First-principles data

Within DD-RSH-CAM, silicon-site cobalt in GeSi$_3$ (P$\bar{4}$m2, No. 115) (ordered alloy, 4-fold Si-coordinated 1c site, mean host bond length 2.36 Å) (remark: less sure for a partly filled d or f shell; this method missed its lab check) is found to have an acceptor ionization energy (-/0) of 0.37 eV and a transition level ε(-/0) measured down from the CBM of 0.53 eV.

a vacancy of Pd in free-standing monolayer PdS2 (pentagonal) was studied in r²SCAN+rVV10 + spin-orbit coupling (remark: such values missed their lab check), where its transition level ε(2-/-) measured from the VBM equals 2.06 eV, its transition level ε(2-/-) measured down from the CBM equals -0.64 eV and its ε(-1/-2) − E$_{vac}$ equals -3.69 eV.

Within r²SCAN+rVV10 + spin-orbit coupling, Cu substituting for Sn in free-standing monolayer 1T-SnS$_2$ (remark: such values missed their lab check) is found to have an acceptor ionization energy (-/0) of 1.08 eV, a transition level ε(-/0) measured down from the CBM of 0.88 eV, an ε(0/-1) − E$_{vac}$ of -6.03 eV, a transition level ε(2-/-) measured from the VBM of 2.44 eV, a transition level ε(2-/-) measured down from the CBM of -0.49 eV and an ε(-1/-2) − E$_{vac}$ of -4.67 eV.

Silicon-site magnesium paired with silicon-site tin in quartz (silica) (P3$_2$21, No. 154) (overall spin moment 1 μB when the defect charge is -1, 0 μB when it is -2, metastable arrangement when it is -2) was studied in HISS (remark: this method missed its lab check), where its transition level ε(2-/-) measured from the VBM equals 4.02 eV and its transition level ε(2-/-) measured down from the CBM equals 4.95 eV.

Within DD-r²SCAN, a phosphorus vacancy in zinc blende indium phosphide (M$_{tot}$ = 0 μ_B at q = +1, M$_{tot}$ = 1 μ_B at q = 0) (remark: one charge is never the lowest (negative U)) is found to have a transition level ε(0/+) measured from the VBM of 1.18 eV and a donor ionization energy (0/+) of 0.30 eV.

Within HSE, I on Ge's site in zinc-blende GeSi (F-43m) (remark: a charge may not be stable) is found to have a transition level ε(0/+) measured from the VBM of 0.90 eV, a donor ionization energy (0/+) of 0.20 eV, an acceptor ionization energy (-/0) of 1.02 eV and a transition level ε(-/0) measured down from the CBM of 0.07 eV.

Within r²SCAN+rVV10 + spin-orbit coupling, Mo-site Nb in free-standing MoSi$_2$N$_4$ single layer (remark: such values missed their lab check) is found to have an acceptor ionization energy (-/0) of 0.46 eV, a transition level ε(-/0) measured down from the CBM of 1.44 eV and an ε(0/-1) − E$_{vac}$ of -5.02 eV.

Within HSE, oxygen-site fluorine paired with an oxygen vacancy in α-aluminum oxide (ground-state structure at each charge state q) (remark: its two charges lie on unlike sites or axes; not checked against measurements) is found to have a transition level ε(0/+) measured from the VBM of 6.73 eV, a rate of change with pressure of E$_T$ − E$_V$ for the (+1/0) level of 22 meV/GPa and a d(E$_C$ − E$_T$)/dp, +1/0 level of 29 meV/GPa.

Within r²SCAN+rVV10 + spin-orbit coupling, intralayer Pd interstitial in free-standing monolayer 2H-WSe$_2$ (remark: the same atoms are lower as another defect; such values missed their lab check) is found to have an acceptor ionization energy (-/0) of 1.05 eV, a transition level ε(-/0) measured down from the CBM of 0.36 eV, an ε(0/-1) − E$_{vac}$ of -4.03 eV, a transition level ε(2-/-) measured from the VBM of 1.38 eV, a transition level ε(2-/-) measured down from the CBM of 0.03 eV and an ε(-1/-2) − E$_{vac}$ of -3.71 eV.

A nickel interstitial defect in ZB gallium arsenide was studied in HSE (remark: a lower state may be missing; spin-orbit coupling matters here, and is left out; less sure for a partly filled d or f shell; this method missed its lab check), where its transition level ε(0/+) measured from the VBM equals 0.62 eV and its donor ionization energy (0/+) equals 0.74 eV.

Within r²SCAN+rVV10 with HSE06 band edges, a tungsten interstitial defect in greenockite (cadmium sulphide) (remark: a lower state may be missing; spin-orbit coupling matters here, and is left out; less sure for a partly filled d or f shell; an unsure finite-size correction; a charge may not be stable) is found to have a transition level ε(2+/3+) measured from the VBM of 1.49 eV and a transition level ε(2+/3+) measured down from the CBM of 0.73 eV.

Within G0W0@r²SCAN + r²SCAN relaxation energies, aluminum-site hafnium in Al$_7$BN$_8$ (Cm, No. 8) (atomically ordered alloy, substitution at the 4b Wyckoff site, 4 neighbouring N atoms, average site–N distance 1.90 Å) (remark: a lower state may be missing; spin-orbit coupling matters here, and is left out; less sure for a partly filled d or f shell; the host's gap may be too narrow; not converged with the cell's size; not checked against measurements) is found to have a transition level ε(0/+) measured from the VBM of 4.24 eV and an acceptor ionization energy (-/0) of 4.46 eV.

Within G0W0@r²SCAN + r²SCAN relaxation energies, aluminum-site iridium in InAl$_7$N$_8$ (Cm, No. 8) (atomically ordered alloy, substitution at the 4b Wyckoff site, 4 neighbouring N atoms, average site–N distance 1.90 Å) (remark: spin-orbit coupling matters here, and is left out; less sure for a partly filled d or f shell; the host's gap may be too narrow; not converged with the cell's size; not checked against measurements) is found to have a transition level ε(+/2+) measured from the VBM of 1.47 eV.

an adatom of Fe on free-standing monolayer 2H-MoS2 was studied in r²SCAN+rVV10 + spin-orbit coupling (remark: such values missed their lab check), where its transition level ε(+/2+) measured from the VBM equals -0.82 eV, its transition level ε(+/2+) measured down from the CBM equals 2.55 eV, its ε(+2/+1) − E$_{vac}$ equals -6.94 eV, its transition level ε(0/+) measured from the VBM equals 0.90 eV, its donor ionization energy (0/+) equals 0.83 eV and its ε(+1/0) − E$_{vac}$ equals -5.22 eV.

Within r²SCAN+rVV10, substitutional Ni on the Mo site in freestanding 2H-MoSe$_2$ monolayer (remark: such values missed their lab check) is found to have a transition level ε(0/+) measured from the VBM of 0.09 eV, a donor ionization energy (0/+) of 1.48 eV, an ε(+1/0) − E$_{vac}$ of -5.49 eV, an acceptor ionization energy (-/0) of 1.08 eV, a transition level ε(-/0) measured down from the CBM of 0.49 eV and an ε(0/-1) − E$_{vac}$ of -4.50 eV.

Within r²SCAN with HSE06 band edges, carbon-site ruthenium in 4H-silicon carbide (P6$_3$mc, No. 186) (Wyckoff 2a site, 4-fold coordinated by Si, mean neighbour distance 1.89 Å) (remark: less sure for a partly filled d or f shell; a charge may not be stable; an unsure finite-size correction; the host's gap may be too narrow) is found to have a transition level ε(2+/3+) measured from the VBM of 0.09 eV and a transition level ε(2+/3+) measured down from the CBM of 3.05 eV.

free-standing Janus WSSe ML (2H) containing Ta at one W site was studied in rev-vdW-DF2 (remark: depends on the cell's size; such values missed their lab check), where its transition level ε(0/+) measured from the VBM equals -0.27 eV, its donor ionization energy (0/+) equals 2.02 eV and its ε(+1/0) − E$_{vac}$ equals -5.91 eV.

Within DD-r²SCAN, substitutional antimony paired with a monovacancy in diamond-cubic germanium (Fd$\bar{3}$m, No. 227) (M$_{tot}$ = 2 μ_B at q = -1, M$_{tot}$ = 1 μ_B at q = -2) (remark: the spin is unsure; depends on the cell's size) is found to have a transition level ε(2-/-) measured from the VBM of 0.35 eV and a transition level ε(2-/-) measured down from the CBM of 0.36 eV.

A titanium interstitial defect in α-arsenic selenide was studied in DD-RSH-CAM (remark: a lower state may be missing; less sure for a partly filled d or f shell; a charge may not be stable; this method missed its lab check), where its acceptor ionization energy (-/0) equals 1.60 eV, its transition level ε(-/0) measured down from the CBM equals 0.59 eV, its transition level ε(2-/-) measured from the VBM equals 1.81 eV and its transition level ε(2-/-) measured down from the CBM equals 0.38 eV.

Within r²SCAN with HSE06 band edges, substitutional copper in cubic diamond (carbon) (remark: less sure for a partly filled d or f shell; the host's gap may be too narrow; this method missed its lab check) is found to have a transition level ε(0/+) measured from the VBM of 1.07 eV, a donor ionization energy (0/+) of 4.22 eV, an acceptor ionization energy (-/0) of 2.89 eV, a transition level ε(-/0) measured down from the CBM of 2.41 eV, a transition level ε(2-/-) measured from the VBM of 4.14 eV and a transition level ε(2-/-) measured down from the CBM of 1.16 eV.

Within DD-RSH-CAM, Y on Sn's site in rutile SnO2 (P42/mnm) (remark: a lower state may be missing; the carriers may be the host's own; a charge may not be stable; the host's gap may be too wide; this method missed its lab check) is found to have a transition level ε(0/+) measured from the VBM of 0.77 eV and a donor ionization energy (0/+) of 3.37 eV.

Interstitial B in Si2CN4 (Aea2) was studied in DD-RSH-CAM (remark: a lower state may be missing; the carriers may be the host's own; a charge may not be stable; this method missed its lab check), where its transition level ε(3-/2-) measured from the VBM equals 5.97 eV and its transition level ε(3-/2-) measured down from the CBM equals 1.50 eV.

Within r²SCAN, Br on O's site in monoclinic HfO2 (P21/c) (in its lowest form at each charge) (remark: not checked against measurements) is found to have a transition level ε(+/3+) measured from the VBM of 0.16 eV, a rate of change with pressure of E$_T$ − E$_V$ for the (+3/+1) level of -17 meV/GPa and a d(E$_C$ − E$_T$)/dp, +3/+1 level of 23 meV/GPa.

Interstitial As in rhombohedral YOF (R-3m) was studied in r²SCAN with HSE06 band edges (remark: a lower state may be missing; the guest may have taken a host atom's site; an unsure finite-size correction; the host's gap may be too narrow), where its transition level ε(3+/5+) measured from the VBM equals 1.26 eV, its transition level ε(3+/5+) measured down from the CBM equals 5.38 eV, its transition level ε(+/3+) measured from the VBM equals 3.35 eV and its transition level ε(+/3+) measured down from the CBM equals 3.29 eV.